Calculated properties

Calculations on an O atom (neighbours Ga at 1.92 Å (which has 4 O), Ga at 1.94 Å (4 O), Zn at 2.00 Å (3 O), Zn at 2.34 Å (4 O); 2.68 Å from the defect) at an O vacancy (charge 0; the missing O was bonded to 2 In and 2 Zn; nearest metals In at 1.7 Å, Zn at 1.9 Å, In at 2.1 Å, Zn at 2.1 Å and Ga at 3.4 Å) in amorphous InGaZnO4 of low density (5.24 g/cm³) (1 eV broadening, energy scale calibrated to ZnO's measured peak) with r2SCAN with half a core hole (remark: such values missed their lab check; a learned potential made the glass) yield a photon energy at which the O K-edge absorption cross section first reaches 0.25 Mb of 532.23 eV, an O K-edge XAS centroid (528–548 eV) of 539.00 eV, a X-ray absorption peak energy E<sub>p</sub> (O K edge, 1st of 3 peaks) of 534.3 eV, an energy of the 2nd of 3 peaks in the O K-edge XANES of 539.3 eV and an oxygen K-edge NEXAFS peak position (3rd peak out of 3) of 542.0 eV. With r2SCAN+rVV10, we obtain for the band of the Si-O stretch of OH bonded to Si (mixed with the bend of OH bonded to Si; motion of the slab's own bonds; one mode per cell) at the reacting site before the step O-H* + SiMe3Cl → O-SiMe2Cl* + CH4 on OH-terminated α-cristobalite SiO<sub>2</sub>(101) with 4.9 single Si-OH groups per nm² (simulation cell of 1.6 nm²) (remark: not checked against measurements) an infrared intensity I<sub>⊥</sub> (per cell, field perpendicular to the surface plane) of 0.0 km/mol.